Computed values

ZrCd (P4/nmm), (110) surface, 6.5 Å film by HISS → workfunction 3.66 eV
β-BiFeO3(1 0 0) slab (#62), 5.5 Å film by DFT-PBEsol (remark: not the ground state; doubtful) → workfunction 4.31 eV [lab value: BiFeO3 (R3c): work function = 4.8 eV]
hexagonal TaWCN(11-20) slab (#187), 4.4 Å film by optB88-vdW → workfunction 4.61 eV
triclinic BaCu8P4(1 0 0) slab (#2), 15.1 Å film by DFT-PBEsol → workfunction 4.65 eV
Ta2Te3, S-for-Te substitution (site 1 of 3) in a sheet, 1 in 18 by DFT (r2SCAN) → workfunction 4.44 eV
orthorhombic Fe2Pt3(1 0 0) slab (#43), 9.2 Å film by r2SCAN+rVV10 → workfunction 5.30 eV
monoclinic Sr3Al2Sn4(0 1 0) slab (#12), 9.1 Å film by v2-sregTM → workfunction 3.42 eV
BaNiRuGe2 (I-4m2), (100) surface, 6.1 Å film by DFT-PBEsol (remark: doubtful) → workfunction 3.46 eV
orthorhombic Rb2PtTe2(1 0 0) slab (#71), 8.0 Å film by BEEF-vdW → workfunction 3.55 eV
tetragonal BaNiAuP(1 0 1) slab (#129), 11.0 Å film by r2SCAN+SOC → workfunction 2.93 eV
trigonal RuNi3Cu2(11-20) slab (#156), 7.6 Å film by DFT-PBEsol → workfunction 4.56 eV
trigonal In2CuAu3Sn3(11-20) slab (#156), 6.9 Å film by DFT-PBEsol → workfunction 4.37 eV
Sr3Mg2 (P4/mmm), (101) surface, 12.3 Å film by AM05 → workfunction 1.57 eV
tetragonal ScW(1 1 0) slab (#129), 9.1 Å film by DFT (r2SCAN) → workfunction 3.90 eV
tetragonal HfCoSi(1 0 0) slab (#129), 9.2 Å film by hybrid DFT (HSE06) → workfunction 3.94 eV
tetragonal BaCo2Ge2(1 0 0) slab (#139), 5.9 Å film by DFT (r2SCAN) → workfunction 3.29 eV
trigonal HgPo(10-10) slab (#152), 9.3 Å film by TASK → workfunction 4.49 eV
trigonal Fe7Co2(0001) slab (#164), 7.3 Å film by hybrid DFT (HSE06) (remark: doubtful: the cells may be in different spin or electronic states, so their differences needn't come from the stated change) → workfunction 3.73 eV
tetragonal SrPd2GaSn(1 0 0) slab (#129), 9.2 Å film by DFT-PBEsol → workfunction 3.71 eV
Mg3Ge2 (P43212), (101) surface, 9.9 Å film by rMS-RPBEl → workfunction 3.72 eV
tetragonal TaWMoSi6(1 1 0) slab (#107), 9.1 Å film by rev-vdW-DF2 → workfunction 4.58 eV
tetragonal HfPd5In4(1 1 0) slab (#123), 7.0 Å film by hybrid DFT (HSE06) → workfunction 4.38 eV
orthorhombic PtAu3(1 1 0) slab (#47), 9.3 Å film by hybrid DFT (HSE06) → workfunction 5.36 eV
CaFeC, slab model of the (100) surface, about 12 Å thick (on the ordered crystal's own axes), with Y for the outermost Ca by DFT (r2SCAN) → workfunction 3.67 eV
Ca2HgSn (Fm-3m), (110) surface, 8.0 Å film by rev-vdW-DF2 (remark: doubtful) → workfunction 3.65 eV
cubic LaScGa2(1 1 0) slab (#225), 7.5 Å film by hybrid DFT (HSE06) → workfunction 3.74 eV
tetragonal SrCa2Al(1 1 0) slab (#99), 5.4 Å film by rMS-RPBEl → workfunction 2.56 eV
Pd5Se2 (C2/c), (001) surface, 10.9 Å film by optB88-vdW → workfunction 5.08 eV
Ba2IrNiZn6 (R-3m), (11-20) surface, 6.6 Å film by hybrid DFT (HSE06) → workfunction 3.25 eV
tetragonal Hf2Au3(1 1 0) slab (#139), 7.3 Å film by DFT (r2SCAN) → workfunction 4.39 eV
orthorhombic SrGa2Al(0 0 1) slab (#62), 17.2 Å film by r2SCAN+SOC → workfunction 3.53 eV
LiAuP2 (C2/m), (010) surface, 14.5 Å film by DFT (LDA) → workfunction 4.98 eV